Q: What does HSE (33% exact exchange) defect energies in mass action give for CuBr with 30% CuI, doped with 10^15 cm⁻³ Li, grown at 200 °C with anion share 1 (remark: an upper limit)?
A: The base-10 logarithm of the compensating charge per cubic centimeter is 12.

Q: What does VASP (PBEsol) give for SnSe, doped with 10^19.03 cm⁻³ Na, grown at 380 °C with anion share 1 and 10^−2 bar of hydrogen, annealed at 250 °C (remark: an upper limit)?
A: The base-10 logarithm of the compensating charge per cubic centimeter is 12.

Q: What does VASP (PBEsol) give for 10^17 cm⁻³ Nb-doped MoS₂ from growth at 700 °C and anion share 0 (remark: an upper limit)?
A: The base-10 logarithm of the compensating charge per cubic centimeter is 12.

Q: What does VASP (PBEsol with hybrid band edges) give for 10^19.4 cm⁻³ Ta-doped WSe₂ from growth at 1000 °C and anion share 0.1 (remark: an upper limit)?
A: The base-10 logarithm of the compensating charge per cubic centimeter is 12.